Simulation summary

GaP, point defect Pt(Ga), charge +1, spin 1, about Cs symmetry, nucleus: Ga with 4 P at 2.35 to 2.38 Å, 3.86 Å from the atom with the most spin, mean of 2 alike / HSE06 (remark: the ground state is unsure) / net spin on the atom (in its Voronoi cell): 0.025 electrons / net s spin on the atom (in its PAW sphere): 0.004 electrons / net p spin on the atom (in its PAW sphere): 0.013 electrons / net d spin on the atom (in its PAW sphere): 0.008 electrons
Si, Au(Si)–Li(i) pair, charge 0, spin 1, about C3v symmetry, nucleus: Si with 4 Si at 2.33 to 2.35 Å, 6.11 Å from the atom with the most spin, mean of 3 alike / DD-PBE0 on HSE06 geometries (remark: the ground state is unsure) / net spin on the atom (in its Voronoi cell): 0.022 electrons